Computed values

According to DFT (r2SCAN), nitrosyl bromide (NOBr) in #62 (element: N, hole: whole) has a first peak position above the first inflection point of 0.4 eV.